Simulation summary

Calculations on the B1 CsBr (001) surface (3.6 Å thin film) with DFT-LDA yield an electron affinity (EA) of 0.6 eV.
Calculations on ordered Si0.25Ge0.75PBr (space group C2, #5) with rev-vdW-DF2 yield a density of 3.395 g/cm3, a mean NN distance of 2.268 angstrom, a cell length a of 7.953 angstrom, a lattice parameter b of 11.63 angstrom, a cell parameter along the c axis of 7.491 angstrom and a lattice parameter β (conventional cell) of 103.3 °.